Simulation summary

Calculations on CoV(PO4)2 (space group P21/m) with r2SCAN+U yield a bulk over shear modulus of 1.26, a longitudinal sound speed of 5.95 km/s, a transverse sound speed of 3.69 km/s, a mean sound speed of 4.07 km/s, a Debye temperature of 538 K and a minimum lattice thermal conductivity of 1.5 W/(m K).